Calculated properties

Within r2SCAN+rVV10, polar orthorhombic Hf₀.₅Zr₀.₅O₂ (space group Pca2_1) with 6.25% of the cations replaced by Al and 3.12% by W (zero pressure, one Zr₁₅Hf₁₄Al₂WO₆₄ SQS) is found to have an effective coordination number of W of 5.8, a mean bond length of W of 1.937 Å, an effective coordination number of O of 3.3 and a mean bond length of O of 2.109 Å.